According to DFT-r2SCAN, interstitial O in Ruddlesden-Popper Ba2SnO4 in I4/mmm has an E_b of one added O atom of -0.68 eV, a lattice volume expansion due to a single oxygen interstitial of 10.9 Å³ and a net spin moment change of the simulation cell after inserting one oxygen atom of 0.00 μ_B.
At the DFT-r2SCAN level, interstitial O in X2-Lu2SiO5 in C2/c shows an E_b of one added O atom of -1.17 eV, a lattice volume expansion due to a single oxygen interstitial of 7.6 Å³ and a net spin moment change of the simulation cell after inserting one oxygen atom of 0.00 μ_B.
According to DFT-r2SCAN, O in an interstitial position in NbGa2 in Pnma (remark: in a cell of 24 atoms) has an E_b of one added O atom of 1.19 eV and a lattice volume expansion due to a single oxygen interstitial of 10.3 Å³.
According to DFT-r2SCAN, O in an interstitial position in Nb3Si2 in P4/mbm has an E_b of one added O atom of 2.04 eV, a lattice volume expansion due to a single oxygen interstitial of 7.1 Å³ and a net spin moment change of the simulation cell after inserting one oxygen atom of 0.00 μ_B.
At the DFT (LDA) level, interstitial O in Cs2BaSiO4 in C2/m shows an E_b of one added O atom of 0.10 eV, a lattice volume expansion due to a single oxygen interstitial of 11.1 Å³ and a net spin moment change of the simulation cell after inserting one oxygen atom of 0.00 μ_B.
According to DFT-r2SCAN, interstitial O in Sr2ZnO3 in Immm (remark: may include the filling of a band) has an E_b of one added O atom of 0.44 eV.
At the DFT-r2SCAN level, O in an interstitial position in Zr5Si4 in P63/mcm shows an E_b of one added O atom of 2.66 eV, a lattice volume expansion due to a single oxygen interstitial of 8.7 Å³ and a net spin moment change of the simulation cell after inserting one oxygen atom of 0.00 μ_B.
At the DFT-r2SCAN level, O in an interstitial position in NbGe in P213 shows an E_b of one added O atom of 1.99 eV, a lattice volume expansion due to a single oxygen interstitial of 9.0 Å³ and a net spin moment change of the simulation cell after inserting one oxygen atom of 0.00 μ_B.
At the DFT-r2SCAN level, interstitial O in Ti5AlSn3 in P63/mcm shows an E_b of one added O atom of 2.63 eV, a lattice volume expansion due to a single oxygen interstitial of 11.1 Å³ and a net spin moment change of the simulation cell after inserting one oxygen atom of 0.28 μ_B.
At the DFT-r2SCAN level, interstitial O in K2Ba10Si4O19 in P4/m (remark: may include the filling of a band) shows an E_b of one added O atom of 0.74 eV.
According to DFT-r2SCAN, O in an interstitial position in Nb20Co3Pt6Al in P2/m has an E_b of one added O atom of 3.49 eV, a lattice volume expansion due to a single oxygen interstitial of 6.4 Å³ and a net spin moment change of the simulation cell after inserting one oxygen atom of 0.18 μ_B.
According to DFT-r2SCAN, interstitial O in BaSr11Fe8O24 in C2/m (remark: may include the filling of a band) has an E_b of one added O atom of 1.20 eV.
At the r²SCAN+U level, interstitial O in Co3As2O6 in Pbam shows an E_b of one added O atom of 1.41 eV, a lattice volume expansion due to a single oxygen interstitial of 3.0 Å³, a net spin moment change of the simulation cell after inserting one oxygen atom of 0.00 μ_B and a magnitude of the volume change on inserting one O atom of 3.0 Å³.
According to DFT-r2SCAN, interstitial O in CrB-type NbB in Cmcm has an E_b of one added O atom of 0.14 eV and a lattice volume expansion due to a single oxygen interstitial of 9.9 Å³.
At the DFT-r2SCAN level, interstitial O in Nb5Ru3 in Im-3m shows an E_b of one added O atom of 2.61 eV, a lattice volume expansion due to a single oxygen interstitial of 8.5 Å³ and a net spin moment change of the simulation cell after inserting one oxygen atom of 0.00 μ_B.
According to DFT-r2SCAN, O in an interstitial position in C40 NbSi2 in P6222 has an E_b of one added O atom of 0.40 eV, a lattice volume expansion due to a single oxygen interstitial of 9.1 Å³ and a net spin moment change of the simulation cell after inserting one oxygen atom of 0.00 μ_B.
According to DFT-r2SCAN, O in an interstitial position in Nb5MoSb2 in P42/nnm (remark: in a cell of 16 atoms) has an E_b of one added O atom of 2.07 eV and a lattice volume expansion due to a single oxygen interstitial of 11.3 Å³.
According to DFT-r2SCAN, interstitial O in Hf5CuGe3 in P63/mcm has an E_b of one added O atom of 2.55 eV, a lattice volume expansion due to a single oxygen interstitial of 12.4 Å³ and a net spin moment change of the simulation cell after inserting one oxygen atom of 0.00 μ_B.
At the DFT-r2SCAN level, O in an interstitial position in Hf2MnIr in Amm2 shows an E_b of one added O atom of 4.37 eV, a lattice volume expansion due to a single oxygen interstitial of 4.2 Å³ and a net spin moment change of the simulation cell after inserting one oxygen atom of -0.09 μ_B.
At the r²SCAN+U level, interstitial O in FeIn2SnO6 in Ibca shows an E_b of one added O atom of 0.55 eV, a lattice volume expansion due to a single oxygen interstitial of 2.1 Å³, a net spin moment change of the simulation cell after inserting one oxygen atom of 0.00 μ_B and a magnitude of the volume change on inserting one O atom of 2.1 Å³.
At the DFT-r2SCAN level, interstitial O in Ba3WO6 in Cc shows an E_b of one added O atom of 0.24 eV, a lattice volume expansion due to a single oxygen interstitial of 12.4 Å³ and a net spin moment change of the simulation cell after inserting one oxygen atom of 0.00 μ_B.
At the DFT-r2SCAN level, interstitial O in Ca3SiO5 in P4/ncc shows an E_b of one added O atom of 0.01 eV, a lattice volume expansion due to a single oxygen interstitial of 22.8 Å³ and a net spin moment change of the simulation cell after inserting one oxygen atom of 0.00 μ_B.
At the r²SCAN+U level, interstitial O in SrFe3(PO4)3 in Imma shows an E_b of one added O atom of -1.00 eV, a lattice volume expansion due to a single oxygen interstitial of 5.4 Å³, a net spin moment change of the simulation cell after inserting one oxygen atom of 0.00 μ_B and a magnitude of the volume change on inserting one O atom of 5.4 Å³.
According to DFT-r2SCAN, interstitial O in Sr2Zn3O5 in Immm (remark: may include the filling of a band) has an E_b of one added O atom of 0.26 eV.